DFT results

HISS run on Sc6MnAs2 (P-62m), H_i^{×} center, calculated in a cell of 27 atoms finished: N(E) within ~0.4 eV of EF = 0.586 states/eV per atom
DFT (r2SCAN) run on Sc6As2Te3Se (C2/m), Se_As^{×} center, calculated in a cell of 36 atoms finished: N(E) within ~0.4 eV of EF = 0.518 states/eV per atom
r2SCAN+SOC run on Pd25Ge9 (P-3), Sn_Ge center (8-fold site), site fraction 1/9 finished: N(E) within ~0.4 eV of EF = 0.412 states/eV per atom
DFT (r2SCAN) run on SrIr2O6 (P-31m) finished: N(E) within ~0.4 eV of EF = 0.583 states/eV per atom, spin polarization ratio near the Fermi energy = 10.30 %, maximum local spin moment = 0.598 μB
r2SCAN+D3(BJ)+SOC run on Pt2PdGe (Fmmm), Sn_Ge center, site fraction 1/8 finished: N(E) within ~0.4 eV of EF = 0.329 states/eV per atom
MS-B86bl run on Zr3TaSe7Te (Cm) finished: N(E) within ~0.4 eV of EF = 0.324 states/eV per atom
hybrid DFT (HSE06) run on Sc2Pt3Sn (P-3m1) finished: N(E) within ~0.4 eV of EF = 0.388 states/eV per atom
DFT (PBEsol) run on 2H-AgNiO2 (P63/mmc), Mg_Ag center, site fraction 1/8 finished: N(E) within ~0.4 eV of EF = 0.516 states/eV per atom, spin polarization ratio near the Fermi energy = 55.83 %, total magnetic moment per cell = 7.449 μB, maximum local spin moment = 0.712 μB
r2SCAN+rVV10 run on CaNi4Sn2 (I4/mcm), Fe_Ni center, site fraction 1/16 finished: N(E) within ~0.4 eV of EF = 0.652 states/eV per atom, spin polarization ratio near the Fermi energy = -10.13 %, maximum local spin moment = 2.998 μB
HISS run on SrPt2GaGe (P4/nmm) finished: N(E) within ~0.4 eV of EF = 0.450 states/eV per atom
DFT (r2SCAN) run on RuCo2Cu (I-4m2) finished: N(E) within ~0.4 eV of EF = 0.572 states/eV per atom, spin polarization ratio near the Fermi energy = -32.14 %, maximum local spin moment = 2.090 μB
HISS run on Ti3Mo2Si3 (Amm2), V_Si^{×} center (site 3 of 4), calculated in a cell of 32 atoms finished: N(E) within ~0.4 eV of EF = 0.479 states/eV per atom